Calculated properties

Q: What does DFT-PBEsol give for NiSi4TiW2 (space group Pm) (+1.2% uniaxial strain along [010])?
A: The density of states within about 0.2 eV of the Fermi level is 0.686 states/eV per atom, the energy relative to the unstrained cell is 0.359 meV/atom and the uniaxial stress, positive in tension is 0.977 GPa.

Q: What does DFT-PBEsol give for Ru6CoRh (space group Pm-3)?
A: The density of states within about 0.2 eV of the Fermi level is 1.185 states/eV per atom, the spin polarisation near the Fermi level is -7.59 % and the largest spin moment on one atom is 0.939 μB.

Q: What does DFT-PBEsol give for Co3FeZn4 (space group P4/mmm) (+1.5% biaxial strain in the (001) plane)?
A: The density of states within about 0.2 eV of the Fermi level is 1.367 states/eV per atom, the spin polarisation near the Fermi level is -77.58 %, the largest spin moment on one atom is 2.370 μB, the energy relative to the unstrained cell is 1.305 meV/atom and the mean in-plane stress, positive in tension is 1.262 GPa.

Q: What does optPBE-vdW give for Co2P2Ti (space group I4/mmm)?
A: The density of states within about 0.2 eV of the Fermi level is 0.682 states/eV per atom, the spin polarisation near the Fermi level is 21.48 %, the largest spin moment on one atom is 0.437 μB, the magnetocrystalline anisotropy (positive for an easy axis) is 0.010 meV/atom, the magnetocrystalline anisotropy per volume (positive for an easy axis) is 0.126 MJ/m³ and the orbital moment of the most magnetic element is 0.015 μB.